Calculated properties

According to rev-vdW-DF2, the reaction Mo((CH3)3CN)2Cl2* → Mo((CH3)3CN)2Cl* + Cl* on Mo(110) precovered with 6.8 Cl per nm² (surface cell area 1.75 nm²) (remark: an earlier saddle may be higher) has a d(Mo–Cl) at the transition state for the bond being cleaved of 3.65 Å, a ν‡ (magnitude of the imaginary frequency, fixed slab) of 10 cm⁻¹, a total net Bader charge of the adsorbed species in the TS geometry of -0.96 e and a zero-point energy correction to the forward activation energy of 0.00 eV.

According to rev-vdW-DF2, the step MoCl4* + Si* → MoCl3* + SiCl* on Si-terminated tetragonal MoSi2(112) at a pre-existing Si coverage of 16.9 per nm² (surface cell area 1.24 nm²) (remark: the layer has a lower arrangement that the search missed; the surface itself rearranges; the layer rearranges into a lower form than its reference) has a d(Mo–Cl) at the transition state for the bond being cleaved of 2.60 Å, a forming Cl-Si bond distance at the TS of 2.75 Å, a ν‡ (magnitude of the imaginary frequency, fixed slab) of 85 cm⁻¹, a total net Bader charge of the adsorbed species in the TS geometry of -0.86 e and a zero-point energy correction to the forward activation energy of -0.02 eV.